DFT results

Task: estimate the r2SCAN result for orthorhombic Mo2TcNi3Si3 (molybdenum technetium nickel silicide) (space group Pnma, no. 62).
Answer: shear modulus 95.5 GPa and Young's modulus 254 GPa

Task: estimate the r2SCAN result for orthorhombic Al3OF7 (space group Pmn21, no. 31).
Answer: shear modulus 87 GPa and Young's modulus 214 GPa

Task: estimate the r2SCAN result for Sc2SbAs (space group P63/mmc).
Answer: shear modulus 51 GPa and Young's modulus 126 GPa

Q: What does r2SCAN+U give for hexagonal HgNi4O5 (mercury nickel oxide) (space group P63/mmc, no. 194)?
A: The shear modulus is 35 GPa and the Young's modulus is 99 GPa.

Task: estimate the r2SCAN result for rhombohedral Hf2NbCrC4 (hafnium niobium chromium carbide) (space group R-3m, no. 166).
Answer: shear modulus 192 GPa and Young's modulus 458 GPa

Q: What does r2SCAN+U give for trigonal Ni7O8 (nickel oxide) (space group P-3m1, no. 164)?
A: The shear modulus is 79 GPa and the Young's modulus is 209 GPa.

Q: What does r2SCAN give for monoclinic Na-Mg-Pb compound Na4Mg4Pb3 (space group C2/m, no. 12)?
A: The shear modulus is 16 GPa and the Young's modulus is 40 GPa.

Q: What does r2SCAN give for NaBeNi4Al6O18 (space group P21/m)?
A: The shear modulus is 123 GPa and the Young's modulus is 305 GPa.

Q: What does r2SCAN give for cubic V-Pd-Cu compound VPd4Cu3 (space group Im-3m, no. 229)?
A: The shear modulus is 46 GPa and the Young's modulus is 127 GPa.

Task: estimate the r2SCAN result for CoRh2 (space group P63/mmc).
Answer: shear modulus 117 GPa and Young's modulus 304 GPa

Q: What does r2SCAN give for tetragonal Mn-Ir-Al compound Mn2Ir2Al (space group I4/mmm, no. 139)?
A: The shear modulus is 98 GPa and the Young's modulus is 247 GPa.

Q: What does r2SCAN+U give for monoclinic Fe2TiO5 (iron titanium oxide) (space group Cc, no. 9)?
A: The shear modulus is 88 GPa and the Young's modulus is 230 GPa.